- unimolecular decomposition of TaCl2Br2(g) to TaClBr2(g) and Cl(g): PBE0-D3(BJ)//ωB97X-D3(BJ) (remark: not checked against measurements; a ground state's spin is unsure) bond dissociation energy at 0 K 4.46 eV
- gas-phase dissociation WPhF5 → WPhF4 + F: B2GP-PLYP-D3(BJ)//ωB97X-D3(BJ) (remark: not checked against measurements) bond dissociation energy at 0 K 4.10 eV
- gas-phase dissociation ZrF4(PMe3) → ZrF3(PMe3) + F: PBE0-D3(BJ)//ωB97X-D3(BJ) (remark: not checked against measurements) bond dissociation energy at 0 K 6.50 eV
- the gas-phase dissociation FeCl2(CO) → FeCl(CO) + Cl: r2SCAN-D4//ωB97X-D3(BJ) (remark: not checked against measurements) bond dissociation energy at 0 K 3.36 eV